DFT results

Formula  Space group  Functional  Mean distance between the ruthenium site and the 6 closest atoms [Å]
Hf2TiRuO8  C2/m, monoclinic  r²SCAN  2.016
RuPd2NiSi4  Pm  r²SCAN  2.464
RuAsSe  P2_1/c, monoclinic  HSE  2.451